First-principles data

Calculations on cubic double perovskite Sr2MnWO6 in Fm-3m with r2SCAN yield a total magnetic moment per atom of 0.50 Bohr magnetons per atom.

With HSE06, we obtain for AlCo$_2$Cr in Fm$\bar{3}$m (-1% biaxial strain in the (001) plane) a total magnetic moment per atom of 0.75 Bohr magnetons per atom. When unstrained AlCo2Cr (Fm-3m) is measured, the saturation moment per atom is 0.388 μB (at 4.2 or 5 K).

With revTPSS, we obtain for AlCo$_2$FeC in P4/mmm (-2% biaxial strain in the (100) plane) a total magnetic moment per atom of 0.27 Bohr magnetons per atom.

Calculations on PtPd$_2$MnO$_6$ in Cmmm (+1.5% biaxial strain in the (001) plane, other dimensions held) with PBEsol yield a total magnetic moment per atom of 0.34 Bohr magnetons per atom.